DFT results

formula	space group	system	theory	remark	result
HfZnAl2	I4/mmm	-	PBEsol	-	lowest optical phonon at the zone centre (negative if imaginary) 44.03 cm⁻¹
Hg$_{2}$Zn$_{3}$S$_{2}$Se$_{3}$	R3m	-	PET-OMAD-S (machine-learned potential)	-	volume 23.5 Å³ per atom
TaNiCu$_{2}$	P4mm	-	r2SCAN	-	density of states within about 0.2 eV of the Fermi level 0.506 states/eV per atom; mean Fermi velocity 4.602 10⁵ m/s
ordered CdSe$_{0.2}$Te$_{0.8}$	I-4	-	PBEsol	doubtful: two programs disagree under PBEsol	mean electronic relative permittivity 8.979; long-wavelength refractive index (mean over directions) 2.997
B2Al4AsSb5	P3m1	+6.75% shear strain between [0001] and [1-100]	r2SCAN	without LO-TO splitting	highest zone-center phonon frequency 544 cm⁻¹
Ta$_{3}$Pd	Pm-3n	-	HSE06	-	formation energy -0.21 eV per atom
TaRh$_{2}$Ga	I4/mmm	-	r2SCAN	-	volume 14.7 Å³ per atom
TaMo$_{4}$	I4/m	+3.6% biaxial strain parallel to (001)	CHGNet 0.3.0 (machine-learned potential)	-	volume 16.6 Å³ per atom